Calculated properties

PBEsol ΔSCF on r²SCAN+rVV10 geometries predicts that an N atom (in C12H31MoN4; bonded to C and Mo; one of 2 alike) of reacted Mo(NtBu)2(NMe2)2 (turned into C12H31MoN4 (with H from the slab, on O)) on Si(100)-2×1 surface saturated with H–Si–Si–OH dimers, all oriented the same way within a row (0.42 nm⁻² coverage) (remark: its lab check passed, but had no case like this; the surface is metastable, as it has a lower form; other products may be lower; less sure, as electrons probably drifted into a level that the hole pulls down) has a N 1s core ionization energy (relative to the vacuum level of the surface with no adsorbate, calibrated using one experimental peak) of 401.81 eV. r2SCAN gives an O atom (bonded to 3 Ga; 2.49 Å from the defect) at an O vacancy with one H 2.0 Å away (charge -1; as H on metal; the missing O was bonded to 2 Ga and 2 Zn; the metals nearest to the vacant site are Ga at 1.5 Å, Zn at 1.6 Å, Ga at 2.0 Å, Zn at 2.7 Å and Zn at 2.8 Å) in amorphous gallium-zinc oxide (2:1 Ga:Zn) (remark: such values missed their lab check; a learned potential made the glass; metals trap two of the electrons; the sign means little, as η is near 1) a ¹⁷O C_Q of -6.13 MHz and an electric field gradient asymmetry parameter of 0.94. one-shot HSE06 on r²SCAN+rVV10 orbitals and geometries gives a free-standing ZrO<sub>2</sub> slab (parent phase: polar orthorhombic Pca21, orientation: (100), cation layers: 6) (clean 1×2 slab, polar direction c, 1 V_O and 2 substitutional In on Zr sites per 51 Å² cell, dopants in cation layer 2 (surface = 1)) (remark: the same calculation in r2SCAN+rVV10 missed its lab check; the doped film is only metastable with the dopants in the middle; includes a rearrangement of a face with the dopants in the middle) a ΔE<sub>seg</sub>(In) relative to the middle of the film, < 0 if favorable of -0.146 eV per In. optB88-vdW//rev-vdW-DF2 gives the reaction Ni(CH2CHCH2)(Cp)* → Ni(CH2CHCH2)* + (Cp)* on Al/Ni-terminated NiAl(110) precovered with 3.0 (Cp) per nm² (in-plane cell area 1.64 nm²) (remark: the same calculation in rev-vdW-DF2 missed its lab check on clean surfaces' barriers; the barrier may be too high, as the path starts above the reactants' lowest state; DFT didn't follow the whole path) an energy barrier for the surface reaction from the adsorbed initial state of 2.19 eV and an E<sub>a</sub>,app (from the gas-phase reactant) of 1.47 eV. LAK on r²SCAN geometries predicts that a Zn atom (bonded to 4 O; 2.59 Å from the defect) at interstitial H (charge -1; as H on metal; nearest metals Ga at 1.8 Å, In at 2.1 Å, Ga at 2.5 Å, Zn at 2.6 Å and Ga at 2.6 Å) in amorphous phase of In-Ga-Zn-O with 1:3:2 cation stoichiometry (remark: such values missed their lab check; a learned potential made the glass; usually not the lowest form at this charge) has a nuclear quadrupole coupling constant C_Q of ⁶⁷Zn of 14.9 MHz. PBEsol on r²SCAN geometries gives Mn on the Al site in AuAl<sub>2</sub> (No. 225) (remark: not checked against measurements) a Mn impurity formation energy, referenced to bulk Mn and bulk Al of 1.39 eV. r²SCAN molecular dynamics gives the recoil ejection of Si from the surface of bare C54-TiSi2(001) (kick 25° from the outward normal at a random open azimuth to the Si atom, which has 4 Si-Ti and 3 Si-Si bonds to the surface and is outermost, 1.57 nm² cell at 0 K, one trajectory after a recoil of 8.072 eV) a vertical rise Δz of Si at 67.03 fs of 3.51 Å, a vertical rise Δz of Si at 84.95 fs of 4.04 Å, a vertical rise Δz of Si at 104.61 fs of 4.51 Å and a vertical rise Δz of Si at 130.42 fs of 5.01 Å. HSE06//r²SCAN+rVV10 predicts that the reaction H(surface) + 1/2 Br2(g) → Br(surface) + 1/2 H2(g) on diamond(100)-(2×1), with one H on each dimer atom, after replacing 1.0 H per nm² by Br (surface area of 1.01 nm² per cell) (remark: r2SCAN+rVV10 missed its lab check on metals) has a mean reaction energy between zero coverage and this coverage of 0.30 eV.